Calculated properties

A bromine atom occupying an oxygen lattice site (Br_O) in ZnO was studied in HSE06, where its distance from the Br atom to its nearest neighbour, Zn (charge +1) equals 2.42 Å and its displacement of the Br atom from the lattice site (charge +1) equals 0.09 Å.